Simulation summary

HfNbO6Pb2 in R3m, no. 160 by PBEsol -> density of states within about 0.2 eV of the Fermi level 0.405 states/eV per atom, energy relative to the P4/mmm structure 2.95 meV/atom
CrFeO8V2 in C2/m, no. 12 by PBE+U -> net magnetic moment 0.17 μB/atom
B2O6PbV in R-3, no. 148 by MACE-MPA-0 (machine-learned potential) -> lowest optical phonon at the zone centre (negative if imaginary) 74.48 cm⁻¹
Hf3O8Sn in P-4m2, no. 115, under 12 GPa by GW (G0W0@PBE) -> calculated band gap 4.09 eV